Calculated properties

H₂ adsorbed on the Si-terminated (112) surface of tetragonal WSi₂ | rev-vdW-DF2 | intra-adsorbate H–H bond length 0.75 Å
NF₃ on an otherwise clean Co(0001) surface, coverage 1.19 per nm², reacted: split into N (on Co) and 3 × F (on Co), 3 F-N bonds opened | r2SCAN+rVV10 (remark: this method missed its lab check; other products may be lower) | energy change on reactive adsorption of the gas-phase molecule (negative if exothermic) -9.04 eV
regular network O atom close to the interface of amorphous HfO₂ on amorphous InGaZnO₄, 1.8 Å into the amorphous HfO2 from interface 2, total charge +1, reaction: O-H → H on another O, sought towards the channel's middle | r2SCAN + transition-state theory with a kT/h prefactor (remark: one path at one site in one model; not checked against measurements) | common logarithm of the forward rate coefficient in s⁻¹, with zero-point correction, at 125 °C 3.8 | common logarithm of the forward rate coefficient in s⁻¹, with zero-point correction, at 400 °C 7.7
*C₂H₆ → *C₂H₅ + *H over Ru(101̄5) | rev-vdW-DF2 (remark: this method missed its lab check) | energy barrier for the surface reaction from the adsorbed initial state 0.41 eV | transition-state energy relative to the gas-phase reactant -0.06 eV
InGaZnO₄ (amorphous), In atom (neighbours O at 2.10, 2.17, 2.19, 2.21, 2.25 and 2.34 Å; nearest metal Ga at 2.97 Å; 4.35 Å from the defect) at an O vacancy (charge +1; the missing O was bonded to 1 Ga and 2 Zn; nearest metals Ga at 1.7 Å, Zn at 2.1 Å, Zn at 2.4 Å, Ga at 3.2 Å and Ga at 3.4 Å) | r²SCAN (remark: a learned potential made the glass; it may ionize in a larger cell; this form is never the stable one in HSE06) | s-projected atomic spin population (PAW sphere) 0.002 electrons | l = 1 projected spin population in the atom's PAW augmentation sphere 0.000 electrons | d spin density integrated over the atom's PAW sphere 0.000 electrons
SiO on Mo(110) | RPBE//rev-vdW-DF2 (remark: the same calculation in rev-vdW-DF2 missed its lab check) | energy of adsorption (negative = exothermic) -2.70 eV | ΔE_form with H₂O, SiH₄ and H₂ gases as the energy reference -1.35 eV
pair of neutral S and Au atoms in vacuum, lowest electronic state obtained, classical binary collision, repulsive part of the potential only, energy in the centre-of-mass frame | scalar-relativistic Hartree-Fock (remark: not checked against measurements) | transport cross-section σtr at E = 100 eV 4.13 Å² | transport cross-section σtr at E = 300 eV 2.61 Å² | transport cross-section σtr at E = 1000 eV 1.42 Å² | transport cross-section σtr at E = 3000 eV 0.723 Å²
CoSi₂(111) without adsorbates, its outer trilayer consisting of one Co plane between two Si planes, N atom (bonded to 2 H and N, and to Si of the surface) of intact adsorbed N2H4, coverage 0.91 × 10¹⁴ cm⁻² | r2SCAN ΔSCF on r2SCAN+rVV10 geometries (remark: its lab check passed, but had no case like this) | nitrogen 1s electron binding energy below the Fermi level after calibration against a single experimental peak 401.47 eV
In8 La2 Rh1 (P4/mmm), at the r2SCAN equilibrium geometry | HSE06 + Boltzmann transport with a constant mean free path (remark: not checked against measurements) | orbital contribution to the transverse MR ratio (3-axis avg., B·λ = 100 T·nm) 3.2 % | orbital contribution to the transverse MR ratio (3-axis avg., B·λ = 1000 T·nm) 65 % | longitudinal orbital MR ratio [ρ(B) − ρ(0)]/ρ(0) at Bℓ = 100 T nm, three-axis mean 1.5 % | longitudinal orbital MR ratio [ρ(B) − ρ(0)]/ρ(0) at Bℓ = 1000 T nm, three-axis mean 22 %
NbCl₅ bound to hydroxylated α-Al₂O₃(0001), areal density of bridging OH 15.3/nm², coverage 0.73 × 10¹⁴ cm⁻², molecular state | r2SCAN+rVV10 (remark: a bond of the surface opens) | energy cost of deforming the surface to its adsorbed geometry 1.99 eV | deformation energy of the adsorbate 1.21 eV | interaction energy of adsorbate and substrate frozen in their adsorbed geometries -4.46 eV | adsorption energy contribution from nonlocal vdW correlation -0.50 eV | ΔZPE_ads 0.02 eV | highest harmonic ν̃ of the adsorbate 452 cm-1
bixbyite In₂O₃, vacancy–Si defect pair (Va_O–Si_In), charge +3, on the In site with 6 O at 2.13 to 2.23 Å, atom: In with 5 O at 2.10 to 2.25 Å, 2.3 Å from the defect | HSE06 ΔSCF on r2SCAN geometries (remark: such values missed their lab check, which had only other elements) | indium 3d core-electron binding energy minus its value at the same site in the defect-free lattice 1.63 eV | In 3d core-level shift with respect to the site-averaged pristine bulk value 1.59 eV
N-for-O substitution in amorphous In-Zn oxide with 1 In to every 1 Zn, at the oxygen site bound to zinc at 1.86 and 1.88 Å and to indium at 2.07 Å before defect formation | HSE06 (remark: a learned potential made the glass; not checked against measurements, and a related check on crystals missed; the RPA puts such levels lower in energy; one site in one model) | (+1/-1) defect level below the bottom of the conduction band 0.48 eV
cleavage of the Al–N(CH₃)₂ bond in adsorbed Al(N(CH₃)₂)F₂, yielding AlF₂* + N(CH₃)₂*, on Al/Ir-terminated IrAl(110) | harmonic transition-state theory on rev-vdW-DF2 (remark: this method missed its lab check on barriers) | 200 °C forward rate constant, log10(k/s⁻¹) 3.5 | 300 °C forward rate constant, log10(k/s⁻¹) 5.1 | 400 °C forward rate constant, log10(k/s⁻¹) 6.3 | log₁₀(k_−1/s⁻¹), reverse step, per site with θ = 1 for each reacting adsorbate, T = 300 °C 8.0 | log10 of the reaction probability per gas-surface collision at 300 °C 0.0
the aqueous cleavage of the Si-N bond of Si(NH2)3-N(SiH3)2 (a cluster model of silicon nitride) by H2F3⁻, 3 further explicit waters, etchant at 1 mol/L, associative path | ωB97M-V/SMD//B3LYP-D4 (remark: this method missed its lab check; probably overstates the barrier, as another protonated group would leave first; ωB97M-V's Si-N barriers are far below those from measured etch rates) | ΔG‡ at 25 °C (maximum rise in G from the reactants or any prior on- or off-path minimum) 79.4 kJ mol⁻¹ | lg(k/s⁻¹) per bond from Eyring theory at 25 °C and c(etchant) = 1 mol/L -1.1
OsAl(110) substrate with the CsCl-type structure and a thin melt-quenched TiN coating, 43 atoms/nm² layer, averaged over 2 samples, 102 Å² surface cell | r2SCAN + Boltzmann transport (remark: this method missed its lab check on pure metals; a learned potential made the layer; the bare face reconstructs in this cell; so thin a layer can crystallize, which makes the result depend on the cell) | degree of diffuse electron scattering, 1 - p (0 when purely specular) 0.604 | ⟨Δρ·d⟩ per surface, average over current directions, thick film 6.62 μΩ cm nm | (ρ_film − ρ0)·t/2 for a thick film with two identical surfaces, j ∥ [001] 2.66 μΩ cm nm | (ρ_film − ρ0)·t/2 for a thick film with two identical surfaces, j ∥ [11̄0] 10.57 μΩ cm nm
gaseous AsF2Br⁺, doublet, cation of: bromodifluoroarsine | ωB97X-D3(BJ) | energy of zero-point vibrations 0.158 eV
N1 Ti1 (Fm3̄m), open step along [112̄] on the N-terminated (111) surface, unreconstructed, one layer high, from the vicinal (153) surface with terraces 4.5 Å wide, second lowest-energy edge termination in PBEsol at midway chemical potentials, whose least coordinated atom is N with 2 neighbours, stoichiometric, for the N atom with 2 neighbours within 2.53 Å | PBEsol | outward displacement from the bulk position normal to the vicinal surface -0.15 Å | average bond length change relative to bulk -14.9 %
F⁻-induced Si–N bond scission in SiF₃-NHSiH₃ (a cluster representing silicon nitride) in water, 3 additional explicit H₂O, etchant at 1 mol L⁻¹, associative reaction path | r2SCAN-D4/SMD//B3LYP-D4 (remark: this method missed its lab check; ωB97M-V's Si-N barriers are far below those from measured etch rates) | activation free energy at 25 °C (largest rise from the reactants or any earlier minimum) 34.0 kJ mol⁻¹ | lg(k/s⁻¹) per bond from Eyring theory at 25 °C and c(etchant) = 1 mol/L 6.8
NbAs (I41md), free-standing 1.18 nm thick (001) film, 8 atomic layers, unlike faces with the top one Nb-terminated, with 8.3 N atoms/nm² adsorbed in an ordered layer on the top face | PBEsol on rescaled r2SCAN geometries | density of states at the Fermi energy per conductor atom 0.517 states/(eV atom)
amorphous TiO₂ with 4.1 OH/nm², reaction O-H* + HfCpCl3 → O-HfCl3* + CpH (HfCpCl3 = trichloro(cyclopentadienyl)hafnium), A = 1.46 nm², P = 10 Pa | transition-state theory on HSE06-D3(BJ)//r2SCAN+rVV10 (remark: r2SCAN+rVV10 missed its lab check on sticking probabilities; one patch of a glass that a learned potential made; with estimated vibrations) | log10 of the net turnover frequency in s⁻¹ at 150 °C, neglecting competing reactions -1.2 | log10 of the net turnover frequency in s⁻¹ at 250 °C, neglecting competing reactions 1.5 | log10 of the net turnover frequency in s⁻¹ at 350 °C, neglecting competing reactions 3.0 | log10 of the net turnover frequency in s⁻¹ at 450 °C, neglecting competing reactions 2.6
reaction C6H6* → cyclo[CCHCHCHCHCH]* + H* on Mo/N-terminated β-Mo2N(001) | rev-vdW-DF2 (remark: not checked against measurements) | energy change of the surface reaction, each species adsorbed on its own 0.46 eV
amorphous Si₂N₂O surface model with NH₂, OH and NH groups at respective areal densities of 1.7, 3.4 and 3.4 nm⁻², reaction N-H* + RuO4 → N-RuO3(OH)*, 1.18 nm² supercell | optB88-vdW//r2SCAN+rVV10 (remark: r2SCAN+rVV10 missed its lab check on barriers; an electron probably moves on adsorption; its edge-sharing tetrahedra may be unusually reactive; one patch of a glass that a learned potential made; the slab has a lower form) | activation barrier from the adsorbed state 1.30 eV
S-for-Sc substitution at the CSL interface of Al₃Sc(111) and WC-type TaN(0001) (N-terminated), one impurity atom per 0.87 nm², near-coincidence match of 1:4 surface cells, in-plane rotation 0°, misfit accommodated by straining TaN -1.6% and -1.6% | RPBE (remark: not checked against measurements; an idealized interface, with no sites tried inside the TaN) | solute segregation energy to the energetically preferred site from a substitutional site in bulk Al₃Sc (negative if bound) -0.83 eV
TiSi₂(001) (Strukturbericht C54, clean surface), Ru atom (bonded to 4 O, and to Si of the surface) of intact adsorbed RuO4, coverage 0.64 × 10¹⁴ cm⁻² | RPBE ΔSCF on r2SCAN+rVV10 geometries (remark: its lab check passed, but had no case like this; the thin slab distorts; the surface is metastable, as it has a lower form; partly dissociated, with a bond stretched by over 18%; its calibration, in a metal, may not carry over; at best metastable, as a reacted form is lower; a bond of the surface opens; less sure for a transition metal in a compound) | ruthenium 3d5/2 electron binding energy below the Fermi level after calibration against a single experimental peak 279.80 eV
amorphous SiO2 with 4.1 OH per nm², F atom (in FXe; bonded to Xe) of reacted XeF2 (split into FXe (on O) and F (on Si)), coverage 0.69 per nm² | PBEsol ΔSCF on r2SCAN+rVV10 geometries (remark: its lab check passed, but had no case like this; one small patch, and a learned potential made the glass; the surface is metastable, as it has a lower form; other products may be lower; less sure, as electrons probably drifted into a level that the hole pulls down) | F 1s core-electron binding energy (CEBE) from the adsorbate-free substrate's vacuum level on a scale anchored to one measured line 690.10 eV
the aqueous conversion of [HfCl4(H2O)2] (octahedral, singlet) to [HfCl4(H2O)3] (pentagonal bipyramidal, singlet), balanced by liquid water | LC-ωPBE-D3(BJ)/SMD//B3LYP-D4 with no outer waters (remark: not checked against measurements) | standard Gibbs free energy change at 25 °C 18.3 kJ mol⁻¹
dissociation of adsorbed CH₃CH(CH₃)NCHCHNC(CH)CH₃ into adsorbed CH₃C(CH)NCHCHNC(CH₃)CH₃ and H on the Al/Ni-terminated NiAl(110) surface | r2SCAN+rVV10//rev-vdW-DF2 (remark: not checked against measurements) | energy change of the surface reaction, each species adsorbed on its own 0.35 eV
first intermediate in the aqueous cleavage of the Si-O bond of Si(OH)3-OH by NH3, 3 further explicit waters, etchant at 1 mol/L, associative path; at this point: adduct | B3LYP-D4/C-PCM | distance between the central Si and the leaving O 1.754 Å | new Si–N bond length 1.988 Å | angle of the new bond relative to the bond to the leaving group 177 degrees
gas-phase reaction Pd(CO)3 → Pd(CO)2 + CO | a collision-limit estimate on PBE0-D3(BJ) (remark: not checked against measurements) | upper-bound log10 k(p→∞) at 200 °C, with k in s⁻¹ 8.9 | upper-bound log10 k(p→∞) at 300 °C, with k in s⁻¹ 10.4 | upper-bound log10 k(p→∞) at 400 °C, with k in s⁻¹ 11.4
Ga1 N1, Ga-site Ni (Ni_Ga), charge 0, spin 3/2, about C3v symmetry, nucleus: Ni with 4 N at 1.94 to 1.95 Å, part of the defect and with the most spin | DD-PBE0 on HSE06 geometries | integrated spin magnetization in the atom's Voronoi volume 1.913 electrons
D022 Al₃Hf (I4/mmm), TiAl3 prototype, tI8, grain-boundary-free, fully diffuse surfaces, orientationally averaged | PBEsol + a Boltzmann size-effect model (remark: not checked against measurements; its bulk resistivity comes from a calculation that missed its lab check) | resistivity of a 5 nm wide square wire at 295 K 38.9 uOhm cm | resistivity of a 10 nm wide square wire at 295 K 24.2 uOhm cm | resistivity of a 20 nm wide square wire at 295 K 16.8 uOhm cm | resistivity of a 50 nm wide square wire at 295 K 12.4 uOhm cm
amorphous InGaZnO_x (In/Ga/Zn molar ratio 3/1/2), O atom (neighbours Ga at 1.88 Å (which has 4 O), In at 2.20 Å (5 O), In at 2.25 Å (6 O), In at 2.33 Å (5 O); 2.71 Å from the defect) at an O vacancy holding one H (charge +1; as H on metal; the missing O was bonded to 3 In; nearest metals In at 2.0 Å, In at 2.0 Å, In at 2.2 Å, Ga at 3.5 Å and Zn at 3.7 Å) | r²SCAN (remark: not checked against measurements; a learned potential made the glass; without the cell's charged background, about 0.2 eV higher per unit of positive charge; with the core hole its sign may differ) | ΔEB(O 1s, initial state) with respect to the pristine-film O average 0.80 eV | O 1s BE shift (initial state only, same atom, defective minus pristine) 0.50 eV